## ZnSiAsP [Cc], temperature: 300
r²SCAN results
lattice thermal conductivity along c at 300 K by the Boltzmann equation in r2SCAN: 23.33 W/(m K)